Calculated properties

According to MACE-MPA-0 (machine-learned potential), ZnSnPBi (Pmm2) has a heat of formation of 0.0 eV atom⁻¹.
At the LDA level, ReMoSe4 (P-6m2) (remark: doubtful: it includes the strain energy of another functional's geometry) shows a heat of formation of -0.3 eV atom⁻¹.
According to MACE-MPA-0 (machine-learned potential), Ru2PbSi (P21) has a heat of formation of 0.0 eV atom⁻¹.
According to r²SCAN, InVTe$_4$ (P2/m) (remark: doubtful: it includes the strain energy of another functional's geometry) has a heat of formation of -0.3 eV atom⁻¹.
According to PBE, Nb$_3$Ti$_2$Ge$_3$ (P6$_3$/mcm) (remark: doubtful: it includes the strain energy of another functional's geometry) has a heat of formation of -0.5 eV atom⁻¹.
According to MACE-MPA-0 (machine-learned potential), RbLaGe$_2$O$_6$ (P4/mmm) has a heat of formation of -2.2 eV atom⁻¹.
At the LDA level, Ta2WMoSe8 (P3m1) (remark: doubtful: it includes the strain energy of another functional's geometry) shows a heat of formation of -0.7 eV atom⁻¹.
According to PBEsol, Mn$_2$Co$_3$Pt$_3$ (Pmm2) has a heat of formation of -0.1 eV atom⁻¹.